formula	space group	system	theory	spin density integrated over the atom's Voronoi cell [electrons]
diamond cubic Si	Fd-3m	Te on Si's site next to a vacancy of Si, charge -1, spin 1/2, about Cs symmetry, nucleus: Si with 4 Si at 2.36 to 2.39 Å, 4.05 Å from the atom with the most spin, mean of 2 alike	DD-PBE0 on HSE06 geometries	0.031